{"compound": "Pt3Sn2Pb intermetallic", "space_group": "R32", "method": "PBEsol", "bulk modulus B0 [GPa]": 134}
{"compound": "Ba2InO3Br", "space_group": "P4/nmm", "system": "(001) plane strained biaxially by +2%", "method": "evGW@r2SCAN", "computed energy band gap [eV]": 3.53}
{"compound": "Cs4Li4PoTe3", "space_group": "I4mm", "method": "PBEsol", "mean atomic volume [Å³/atom]": 34.5}
{"compound": "hafnium zirconium platinum selenide HfZrPtSe6", "space_group": "P3m1", "system": "(0001) plane strained biaxially by -0.5%", "method": "r2SCAN+rVV10", "mean atomic volume [Å³/atom]": 24.0}
{"compound": "Cs2ZrI6", "space_group": "Fm-3m", "method": "r2SCAN", "mean atomic volume [Å³/atom]": 45.9}
{"compound": "NiSc2SiO6", "space_group": "R-3", "method": "r2SCAN", "mean atomic volume [Å³/atom]": 9.8}
{"compound": "Zn6SeO5", "space_group": "P31m", "method": "HSE06", "remark": "doubtful: it includes the strain energy of another functional's geometry", "E_f [eV atom⁻¹]": -1.37}
{"compound": "barium strontium iridium germanide BaSrIr2Ge6", "space_group": "Amm2", "method": "MACE-MPA-0 (machine-learned potential)", "lowest zone-center optical phonon frequency (negative if imaginary) [1/cm]": 76.03}
{"compound": "tantalum copper germanide TaCuGe", "space_group": "P6_3/mmc", "method": "r2SCAN", "electronic density of states near the Fermi level (within about 0.2 eV) [states/eV per atom]": 0.656, "isotropically averaged Drude plasma energy [eV]": 4.280, "Drude plasma frequency for light polarized in the basal plane [eV]": 3.506, "intraband plasma frequency ωp (E ∥ c) [eV]": 5.511, "direction-averaged resistivity scaling figure of merit (ρ0λ) [10⁻¹⁶ Ω m²]": 12.09, "ρ0λ within the basal plane [10⁻¹⁶ Ω m²]": 15.04}
{"compound": "Li3NbSe3Te", "space_group": "R3m", "method": "PET-OMAD-S (machine-learned potential)", "G_VRH [GPa]": 5.15, "E_VRH [GPa]": 12.90, "single-crystal elastic constant C11 [GPa]": 17.59, "single-crystal elastic constant C12 [GPa]": 5.42, "single-crystal elastic constant C13 [GPa]": 6.26, "single-crystal elastic constant C33 [GPa]": 9.89}
{"compound": "Ca3Sr3As4P2", "space_group": "P-62m", "method": "HSE06", "computed energy band gap [eV]": 0.39}
{"compound": "V3Fe intermetallic", "space_group": "Pm-3n", "system": "under biaxial strain of -2.25% in the (001) plane, other dimensions fixed", "method": "PET-OMat-S (machine-learned potential)", "remark": "without LO-TO splitting", "highest Γ-point phonon frequency [1/cm]": 389}
{"compound": "titanium niobium nitride Ti3NbN", "space_group": "Pm-3m", "method": "AM05", "electronic density of states near the Fermi level (within about 0.4 eV) [states/eV per atom]": 0.692}
{"compound": "Ba4TeSe3", "space_group": "R-3m", "method": "PET-MAD-S 1.6+D3(BJ) (machine-learned potential)", "bulk modulus B0 [GPa]": 38}
{"compound": "Ta2BP", "space_group": "P6_3/mmc", "method": "r2SCAN", "bulk resistivity at room temperature [micro-ohm cm]": 18.7}
{"compound": "MoRu2Ni", "space_group": "P-6m2", "system": "at 3 GPa", "method": "HSE06", "mean atomic volume [Å³/atom]": 13.1}